Crystal  Space group  Case  Functional  Result
Fe4 Mn1 Ni1 Pd2  P4/mmm, #123  +2.4% axial strain along [100] at fixed cross-section  PBEsol+DMFT  largest screened d-shell local moment in the paramagnetic phase 3.494 Bohr magnetons; instantaneous d-shell moment (maximum over sites) 3.675 Bohr magnetons
NbNi6Ge6  P6/mmm  -  PBEsol+DMFT  largest screened d-shell local moment in the paramagnetic phase 0.202 Bohr magnetons; instantaneous d-shell moment (maximum over sites) 1.739 Bohr magnetons; quasiparticle mass enhancement 1.258
Pd1 Si2 Zr2  Immm, #71  -  PBEsol+DMFT  largest screened d-shell local moment in the paramagnetic phase 0.012 Bohr magnetons; instantaneous d-shell moment (maximum over sites) 0.794 Bohr magnetons; quasiparticle mass enhancement 1.006
Mo1 Nb1 Pt6  P4/mmm, #123  -  PBEsol+DMFT  largest screened d-shell local moment in the paramagnetic phase 1.275 Bohr magnetons; instantaneous d-shell moment (maximum over sites) 2.172 Bohr magnetons; quasiparticle mass enhancement 1.570